DFT results

## a-InGaZnO4 at a low density of 5.53 g/cm³, O atom (neighbours Ga at 1.88 Å (which has 4 O), Zn at 1.96 Å (4 O), In at 2.40 Å (6 O), In at 2.41 Å (6 O)), defect-free, quenched sample 3
r²SCAN results
remark: not checked against measurements; a learned potential made the glass
initial-state contribution to the O 1s binding energy shift from the average over O atoms in the defect-free film: -0.09 eV

## amorphous Ga2O3, O atom (neighbours Ga at 1.77 Å (which has 4 O), Ga at 1.89 Å (5 O), Ga at 1.96 Å (3 O); 3.34 Å from the defect) at an O vacancy holding one H (charge -1; as H on metal; the missing O was bonded to 3 Ga; nearest metals Ga at 1.7 Å, Ga at 1.9 Å, Ga at 2.3 Å, Ga at 3.4 Å and Ga at 3.6 Å)
r²SCAN results
remark: not checked against measurements; a learned potential made the glass; metals trap two of the electrons, and in HSE06 such forms are almost never as stable as charge +1; without the cell's charged background, about 0.2 eV higher per unit of positive charge; with the core hole its sign may differ
initial-state contribution to the O 1s binding energy shift from the average over O atoms in the defect-free film: -0.81 eV
initial-state O 1s core-level shift (CLS) from the same atom's binding energy in the pristine structure: -0.79 eV